HSE06 predicts that O vacancy close to the Al$_{0.25}$Ga$_{0.75}$N(0001)/Al$_{2}$O$_{3}$ interface (interface 2 between Al$_{0.25}$Ga$_{0.75}$N (N face, (000-1)) and amorphous Al$_{2}$O$_{3}$, 1.7 Å into the Al$_{2}$O$_{3}$, 3 Al nearest neighbours) (remark: one site in one model; shallow levels aren't counted; the defect moves or rebonds away from this site; a lower structure may be missing) has a q(E$_{F}$ = E$_{VBM}$), Al$_{0.25}$Ga$_{0.75}$N of 2 e and a q (E$_{F}$ at Al$_{0.25}$Ga$_{0.75}$N CBM) of 0.00 e.

r2SCAN predicts that a Si dangling bond (backed by three N) near the interface of Si3N4 on the polar faces of Al0.25Ga0.75N (1.0 Å into the amorphous Si3N4 from interface 2, the N face, (000-1), of Al0.25Ga0.75N against Si3N4) (remark: one site in one model; shallow levels aren't counted) has a q(E$_{F}$ = E$_{VBM}$), Al$_{0.25}$Ga$_{0.75}$N of 1 e and a q (E$_{F}$ at Al$_{0.25}$Ga$_{0.75}$N CBM) of 0.00 e.